1. tetragonal (P42/nmc) HfO$_2$ co-doped with 6.25 at.% Mg and 6.25 at.% W (cation basis), fully relaxed, single Hf$_{28}$Mg$_2$W$_2$O$_{64}$ SQS: r2SCAN+rVV10 (remark: the tetragonal cell is distorted, and is tetragonal only on average) effective coordination number of Mg 5.4, mean interatomic distance from Mg to its bonded neighbors 2.104 Å, effective coordination number of Hf 6.4, mean interatomic distance from Hf to its bonded neighbors 2.123 Å, effective coordination number of W 5.1, mean interatomic distance from W to its bonded neighbors 1.880 Å